First-principles data

HSE12 run on cubic GaLaYZn (F-43m, no. 216) finished: N(E) within ~0.2 eV of E_F = 0.473 states/eV per atom, mean Fermi speed = 4.871 10⁵ m/s, Voigt–Reuss–Hill shear modulus = 40.23 GPa, aggregate Young's modulus Y (VRH) = 98.47 GPa, C11 = 94.47 GPa, C12 = 41.95 GPa
HSE06 hybrid DFT run on hexagonal CuPd2Zn6 (P-62m, no. 189) finished: N(E) within ~0.2 eV of E_F = 0.228 states/eV per atom